Calculated properties

Q: What does r2SCAN+rVV10 give for CuFe4S4 in Pmm2?
A: The mass per unit volume is 4.51 g cm⁻³ and the cohesive energy per atom is 4.41 eV atom⁻¹.

Task: estimate the DFT (r2SCAN) result for Ti4VSiSb2 in I4/mcm.
Answer: enthalpy of formation -0.7 eV atom⁻¹

Q: What does DD-r2SCANH with spin-orbit coupling give for Au3 Cs1 S2 in Cmcm?
A: The calculated bandgap energy is 3.4 eV.

Task: estimate the DFT (r2SCAN) result for Ba1 Ge2 P2 in P4$_2$mc.
Answer: K$_0$ 54 GPa

Q: What does PBEsol+DMFT at 600 K give for Co1 O2 Sr1 in Cmcm (double counting: following, kelvin: 600)?
A: The magnetic-ion contribution to the states at the poorer edge of the DMFT gap (0 if there is no gap or a wide band sets it) is 0.0 % and the mean long-time local moment on cobalt in dynamical mean-field theory is 2.8 μ_B.

Q: What does DFT (r2SCAN) give for As3 Mn3 Ni1 Pd2 in Amm2?
A: The net magnetic moment μ is 0.0 Bohr magnetons per atom.

Q: What does DFT (r2SCAN) give for Ba1 Co1 O5 Sr2 in I4/mcm?
A: The enthalpy of formation is -2.5 eV atom⁻¹.

Task: estimate the DFT-PBE result for Cs4PtCrSe4 in P21.
Answer: calculated E$_g$ (direct) 1.13 eV